Task: estimate the r²SCAN result for Li₂AgAuSnS₄ (I222).
Answer: conduction-band effective mass 0.28 m_0